DFT results

antifluorite Mg₂Ge [Fm3̄m, #225], magnesium-site vacancy, in the growth that favours it most
functional: r2SCAN with HSE06 band edges
formation energy at the VBM for charge state 0: 1.69 eV
formation energy at the VBM for charge state -1: 1.71 eV
formation energy at the VBM for charge state -2: 1.80 eV